Computed values

gaseous BH2N(CH3)2, at 10 Pa with 100 Pa N2 as the bath gas
functional: unimolecular rate theory on PBE0-D3(BJ)
remark: the same calculation in ωB97M-V missed its lab check on main-group rates; faster routes may be missing
log10 of the upper limit to the total single-step unimolecular decomposition rate in s⁻¹ at 100 °C: -29.9
log10 of the upper limit to the total single-step unimolecular decomposition rate in s⁻¹ at 200 °C: -19.3
log10 of the upper limit to the total single-step unimolecular decomposition rate in s⁻¹ at 300 °C: -12.5
log10 of the upper limit to the total single-step unimolecular decomposition rate in s⁻¹ at 400 °C: -7.7
lower bound on the temperature at which the total one-step unimolecular decomposition rate reaches 0.01 s⁻¹: 585 °C

gaseous NH2CH2CH2NH2, at 10 Pa with 100 Pa N2 as the bath gas
functional: unimolecular rate theory on ωB97M-V//PBE0-D3(BJ)
remark: this method missed its lab check on main-group rates
log10 of the upper limit to the total single-step unimolecular decomposition rate in s⁻¹ at 100 °C: -24.1
log10 of the upper limit to the total single-step unimolecular decomposition rate in s⁻¹ at 200 °C: -15.0
log10 of the upper limit to the total single-step unimolecular decomposition rate in s⁻¹ at 300 °C: -9.0
log10 of the upper limit to the total single-step unimolecular decomposition rate in s⁻¹ at 400 °C: -4.9
lower bound on the temperature at which the total one-step unimolecular decomposition rate reaches 0.01 s⁻¹: 505 °C

gaseous cyclo[CH2CH2CH2CH2CH2CH2CH2CH2], at 10 Pa with 100 Pa N2 as the bath gas
functional: unimolecular rate theory on ωB97M(2)//PBE0-D3(BJ)
remark: the same calculation in ωB97M-V missed its lab check on main-group rates; faster routes may be missing
log10 of the upper limit to the total single-step unimolecular decomposition rate in s⁻¹ at 100 °C: -37.9
log10 of the upper limit to the total single-step unimolecular decomposition rate in s⁻¹ at 200 °C: -26.1
log10 of the upper limit to the total single-step unimolecular decomposition rate in s⁻¹ at 300 °C: -18.5
log10 of the upper limit to the total single-step unimolecular decomposition rate in s⁻¹ at 400 °C: -13.1
lower bound on the temperature at which the total one-step unimolecular decomposition rate reaches 0.01 s⁻¹: 775 °C

gaseous Al(N(CH3)2)2(MeCp), 10 Pa in 100 Pa of N2
functional: unimolecular rate theory on PBE0-D3(BJ)
remark: the same calculation in ωB97M-V missed its lab check on main-group rates
log10 of the upper limit to the total single-step unimolecular decomposition rate in s⁻¹ at 100 °C: -11.3
log10 of the upper limit to the total single-step unimolecular decomposition rate in s⁻¹ at 200 °C: -5.7
log10 of the upper limit to the total single-step unimolecular decomposition rate in s⁻¹ at 300 °C: -1.5
log10 of the upper limit to the total single-step unimolecular decomposition rate in s⁻¹ at 400 °C: 1.5
lower bound on the temperature at which the total one-step unimolecular decomposition rate reaches 0.01 s⁻¹: 285 °C

gaseous SiCl3I, at 10 Pa with 100 Pa N2 as the bath gas
functional: unimolecular rate theory on ωB97M-V//PBE0-D3(BJ)
remark: this method missed its lab check on main-group rates
log10 of the upper limit to the total single-step unimolecular decomposition rate in s⁻¹ at 100 °C: -24.9
log10 of the upper limit to the total single-step unimolecular decomposition rate in s⁻¹ at 200 °C: -16.6
log10 of the upper limit to the total single-step unimolecular decomposition rate in s⁻¹ at 300 °C: -11.4
log10 of the upper limit to the total single-step unimolecular decomposition rate in s⁻¹ at 400 °C: -7.8
lower bound on the temperature at which the total one-step unimolecular decomposition rate reaches 0.01 s⁻¹: 680 °C

gaseous MoCp(CO)2(NO), at 10 Pa with 100 Pa N2 as the bath gas
functional: unimolecular rate theory on r2SCAN-D4//PBE0-D3(BJ)
remark: the same calculation in ωB97M-V missed its lab check on main-group rates; a ground state's spin is unsure
log10 of the upper limit to the total single-step unimolecular decomposition rate in s⁻¹ at 100 °C: -15.2
log10 of the upper limit to the total single-step unimolecular decomposition rate in s⁻¹ at 200 °C: -8.1
log10 of the upper limit to the total single-step unimolecular decomposition rate in s⁻¹ at 300 °C: -3.5
log10 of the upper limit to the total single-step unimolecular decomposition rate in s⁻¹ at 400 °C: -0.3
lower bound on the temperature at which the total one-step unimolecular decomposition rate reaches 0.01 s⁻¹: 345 °C